Compound; Space group; System; Method; Remark; Maximum atomic displacement in the host lattice [Å]
Cs2IrOCl5; Cmcm; neutral Cl interstitial, 36-atom cell; PBEsol; -; 0.374
CaH2O2; P-3m1; neutral O interstitial, 45-atom cell; r2SCAN+D3(BJ); -; 1.054
Li3BaNb4O12; Im-3; neutral C interstitial, 40-atom cell; r2SCAN; -; 1.239
Al7P6Sb; R3; neutral P_i, 56-atom host supercell; r2SCAN; -; 0.806
LaAuOS; Cmme; neutral Au interstitial, 32-atom cell; r2SCAN; -; 0.902
hafnium sulfide HfS2; Fd-3m; neutral O_i, 24-atom host supercell; r2SCAN; -; 0.815
Al3NP2; P63mc; neutral Al vacancy (next to 1 N), 48-atom cell; r2SCAN; -; 0.198
bismuth vanadium oxide BiVO4; Pnna; neutral O_i, 48-atom host supercell; HSE06; -; 0.890
MgZn3S2Se2; P3m1; neutral Zn interstitial, 64-atom cell; r2SCAN; -; 0.274
Al5PAs2Sb2; R3m; neutral Cu interstitial, 40-atom cell; r2SCAN; -; 0.255
SnGe4Si9; R3m; neutral Vac_Si (site 3 of 9), 42-atom host supercell; r2SCAN; -; 1.807
ordered Sn0.75Si0.25O2; Immm; neutral O_i, 36-atom host supercell; r2SCAN; -; 0.794
RbVOBr4; C2; neutral Br_i, 28-atom host supercell; r2SCAN+D3(BJ); -; 1.902
Zr5Pb3O; P63/mcm; neutral Pb-on-Zr antisite (17-fold site), 36-atom cell; r2SCAN; -; 0.321
PtAu7 intermetallic; Fm-3m; neutral Au_i, 32-atom host supercell; r2SCAN; -; 0.578
potassium lanthanum indium chloride KLaIn2Cl6; R3; neutral H_i, 30-atom host supercell; HSE06; -; 1.239
SrAs; Immm; neutral As interstitial, 32-atom cell; r2SCAN; -; 0.122
In3AlP2As2; P3m1; neutral Al_i, 32-atom host supercell; r2SCAN; -; 0.129
Ba2Ga7Sn intermetallic; P-4m2; neutral Ga_i, 30-atom host supercell; r2SCAN; -; 0.823
Sr5Ca2; C2/m; neutral O interstitial, 28-atom cell; r2SCAN; -; 0.314
tin carbide SnC; P3m1; neutral Sn_i, 30-atom host supercell; r2SCAN; -; 0.928
CaPtAl intermetallic; Pbcm; neutral Pt_Ca, 24-atom host supercell; r2SCAN; -; 0.243
lanthanum manganese gallium selenide La3MnGaSe7; P63; neutral He_i, 24-atom host supercell; PBEsol; not the ground state; 0.204
Y4GeBiSe2; P2/m; neutral Se_i, 32-atom host supercell; r2SCAN; -; 2.059